Computed values

transition-state theory on CCSD(T)//ωB97M-V run on gas-phase reaction NiCl2 + H2 → NiHCl + HCl (remark: not checked against measurements; the saddle lies below the separated products; the program warned about an electronic state; a large T1 diagnostic; oxidative addition wasn't searched) finished: log10 of the pseudo-first-order rate constant in s⁻¹ at 100 Pa of co-reactant and 200 °C = -7.7, log10 of the pseudo-first-order rate constant in s⁻¹ at 100 Pa of co-reactant and 300 °C = -5.4, log10 of the pseudo-first-order rate constant in s⁻¹ at 100 Pa of co-reactant and 400 °C = -3.7
transition-state theory on PBE0-D3(BJ) run on gas-phase reaction MoCl4(NCMe)2 + H2 → MoHCl3(NCMe)2 + HCl, NCMe: acetonitrile (remark: not checked against measurements; oxidative addition wasn't searched) finished: log10 of the pseudo-first-order rate constant in s⁻¹ at 100 Pa of co-reactant and 200 °C = -9.5, log10 of the pseudo-first-order rate constant in s⁻¹ at 100 Pa of co-reactant and 300 °C = -7.0, log10 of the pseudo-first-order rate constant in s⁻¹ at 100 Pa of co-reactant and 400 °C = -5.3
transition-state theory on PBE0-D3(BJ) run on gas-phase reaction Rh(Me-amd)(C2H4)2 + H2 → RhH(C2H4)2 + HMe-amd, Me-amd: N,N'-dimethylacetamidinato (remark: not checked against measurements; the saddle lies below the separated products; oxidative addition wasn't searched) finished: log10 of the pseudo-first-order rate constant in s⁻¹ at 100 Pa of co-reactant and 300 °C = -2.2, log10 of the pseudo-first-order rate constant in s⁻¹ at 100 Pa of co-reactant and 400 °C = -1.4